First-principles data

Formula & Symmetry & System & Method & Result \\
\hline
Ga4InAlAu2La2 & Pmm2, orthorhombic & - & DFT (PBEsol) & density of states within about 0.2 eV of the Fermi energy 0.275 states/eV per atom; G_Hill 43.37 GPa; E_VRH 111.8 GPa; ν_VRH 0.289; polycrystalline longitudinal elastic wave velocity vl 4.099 km s⁻¹; transverse sound velocity vt of the polycrystalline aggregate 2.232 km s⁻¹ \\
A15 AuTa3 & Pm-3n, cubic & - & vdW-DF-cx & density of states within about 0.2 eV of the Fermi energy 1.417 states/eV per atom \\
AlReV2 & P4_2/mmc, tetragonal & - & r2SCAN meta-GGA & density of states within about 0.2 eV of the Fermi energy 0.479 states/eV per atom \\
Cu3FeNb4 & P4/mmm, tetragonal & - & DFT-LDA & density of states within about 0.2 eV of the Fermi energy 1.056 states/eV per atom \\
CuUC2 & P4/nmm, tetragonal & - & PBEsol+SOC & density of states within about 0.2 eV of the Fermi energy 1.075 states/eV per atom; max. atomic spin moment ms 0.634 μ_B; maximum on-site orbital magnetic moment (absolute value) 0.748 μ_B \\
Fe5Ta4Ge & P4/mmm, tetragonal & - & MS-B86bl & density of states within about 0.2 eV of the Fermi energy 0.628 states/eV per atom; spin polarisation of the electronic states near the Fermi level 49.49 %; max. atomic spin moment ms 1.395 μ_B \\
W2Co3Cu & R-3m & on the lattice of Nb2Co3Cu & AM05 & density of states within about 0.2 eV of the Fermi energy 1.472 states/eV per atom; spin polarisation of the electronic states near the Fermi level -22.02 %; max. atomic spin moment ms 0.537 μ_B \\
ZrGa2-type Al2Ti & - & at p = 6 GPa & r2SCAN meta-GGA & density of states within about 0.2 eV of the Fermi energy 0.387 states/eV per atom \\
Ir2MnGe & Fm-3m, cubic & - & optB88-vdW+SOC & density of states within about 0.2 eV of the Fermi energy 0.679 states/eV per atom; max. atomic spin moment ms 3.568 μ_B; maximum on-site orbital magnetic moment (absolute value) 0.063 μ_B \\
Fe6BP2 & P-62m, hexagonal & moments aligned ferromagnetically & HSE06 hybrid DFT & density of states within about 0.2 eV of the Fermi energy 0.225 states/eV per atom; spin polarisation of the electronic states near the Fermi level -24.22 %; max. atomic spin moment ms 2.875 μ_B \\
CoNb3Zr & R3m, rhombohedral & - & r2SCAN meta-GGA & density of states within about 0.2 eV of the Fermi energy 0.916 states/eV per atom \\
HfNb3Si2Ge2 & Pm & +2.4% shear strain between [001] and [010] & LAK & density of states within about 0.2 eV of the Fermi energy 0.501 states/eV per atom \\